ordered Hf0.25Zr0.25Ti0.5Se2, ultrathin sheet, +1% in-plane uniaxial strain perpendicular to the shortest lattice vector by HSE -> in-plane lateral strain -0.186 %
Sb2S3, ultrathin sheet, uniaxially strained by -0.8% along a shortest lattice vector by r²SCAN -> in-plane lateral strain 0.571 %
GaB3N2P2, sheet, +1% uniaxial strain in its plane, at right angles to a shortest lattice vector by HSE -> in-plane lateral strain -0.155 %
ScSb3Se4Te2, ultrathin sheet, +3% in-plane uniaxial strain perpendicular to the shortest lattice vector by r²SCAN -> in-plane lateral strain -0.523 %